vdW-DF-cx gives the (11-20) face of AlB2-type BaGa2 (t_film = 17.5 Å) a density of states within about 0.2 eV of the Fermi energy of 0.781 states/eV per atom.

HSE06 hybrid DFT gives substitutional Cu on the Ag site (Cu_{Ag}) in LaY4Ag [P4/mmm, No. 123] (1 out of 4) a substitution energy E_sub of 0.21 eV.

DFT-LDA gives substitutional Pb on the Sn site (Pb_{Sn}) in TiPt6Sn [P4/mmm, No. 123] (1 out of 4) a density of states within about 0.4 eV of the Fermi energy of 0.464 states/eV per atom.

r²SCAN+SOC predicts that substitutional Hg on the Zn site (Hg_{Zn}) (next to 12 Zn) in TaZn7 [Fm-3m, No. 225] (1 out of 28) has a density of states within about 0.4 eV of the Fermi energy of 0.301 states/eV per atom.

rVV10 gives a sheet of V2O5 [C2/m] (1 layer) a computed band gap of 1.91 eV. Experimentally, bulk V2O5 (Pmmn) has a band gap of 2.2 eV (indirect).

HSE06 hybrid DFT predicts that a neutral I self-interstitial (I_{i}) in SrHOI [P63mc, No. 186] (supercell size: 32 atoms) has a computed widest gap in the density of states around E_F of 3.257 eV, a computed occupied-unoccupied gap of 1.241 eV, a total spin moment per cell of 1 μ_B and a largest on-site spin moment of 0.367 μ_B.

r²SCAN+SOC predicts that the (101) face of Hf4TaN4 [I4/m, No. 87] (t_film = 11.4 Å) has a computed band gap of 0.00 eV.

GGA-PBEsol predicts that the (001) face of NaCl-type neptunium nitride (t_film = 9.6 Å) has a mean nearest-neighbor separation of 2.325 Å, a film thickness measured between the outermost atomic centers of 7.110 Å and a minimum nearest-neighbour distance of 2.285 Å.